First-principles data

Crystal; Symmetry; Case; Functional; Result
C5H13Cl3N2Mn; P2_1, no. 4; -; rVV10; largest spin moment on one atom 4.148 μB
SrMnCl4; P2/m, no. 10; spins 120° spiral; rev-vdW-DF2; "largest spin moment on one atom 4.444 μB; energy relative to the parallel start -1.071 meV per Mn atom"
weberite Na2NiCrF7; -; -1% biaxial strain in the (001) plane; r²SCAN; "largest spin moment on one atom 2.880 μB; energy relative to the unstrained cell 1.446 meV/atom; mean in-plane stress, positive in tension -1.491 GPa"
CrTiF5; Immm, no. 71; -; HSE06; largest spin moment on one atom 3.329 μB
NaMnVF6; P312, no. 149; -; PBEsol; largest spin moment on one atom 4.425 μB
Cs2MnF6; P-3m1, no. 164; +2% biaxial strain in the (0001) plane; PBEsol; "largest spin moment on one atom 2.700 μB; magnetocrystalline anisotropy (positive for an easy axis) 0.009 meV/atom; magnetocrystalline anisotropy per volume (positive for an easy axis) 0.083 MJ/m³; orbital moment of the most magnetic element -0.025 μB; energy relative to the unstrained cell 1.654 meV/atom; mean in-plane stress, positive in tension 1.063 GPa"
Gd3Pd20P6; Fm-3m; -; PBE+U; largest spin moment on one atom 6.900 μB
FePd2Cu; I4/mmm, no. 139; spins parallel; r²SCAN; largest spin moment on one atom 3.443 μB